Calculated properties

r²SCAN+U predicts that rhombohedral Cs1 F6 Fe1 (space group R3̄) (remark: the magnetic order is undecided) has a magnetic moment per atom of 0.0 μB per atom.

r²SCAN+U+rVV10 gives monoclinic Co2 Li1 O4 (space group C2/c) a magnetic moment per atom of 0.0 μB per atom.

r²SCAN+rVV10 gives CsHgBr3 (space group P3121) a magnetic moment per atom of 0.0 μB per atom.

DFT (r2SCAN) predicts that tetragonal Au2 Cd2 Pd1 (space group I4/mmm) has a magnetic moment per atom of 0.0 μB per atom.